{"compound": "a-Se70As30", "method": "r²SCAN with HSE06's shift", "remark": "a learned potential made the glass; this method failed a lab check: Tauc gap, between like materials", "calculated Tauc bandgap Eg [eV]": 1.50}